Simulation summary

BaIn2Se4 (space group Fddd), As on Se's site by the study of a defect (r²SCAN+rVV10, against HSE06's band edges) -> ΔHf of the defect at EF = E_VBM + Eg/2 in its most favorable growth limit 1.20 eV
Ba2ZnO3 (space group C2/c), interstitial Mg by the study of a defect (r²SCAN, against HSE06's band edges) -> ΔHf of the defect at EF = E_VBM + Eg/2 in its most favorable growth limit 2.78 eV, ΔEf of the interstitial (EF at mid-gap, μ of the pure element) 0.45 eV